DFT results

With r2SCAN meta-GGA, we obtain for wurtzite ZnO in P63mc (gap: 4.59, wavelength: 222) an abs. coeff. (222 nm) of 18.81 per μm and a calculated Kane energy E_P of the lowest direct interband transition of 3.18 eV.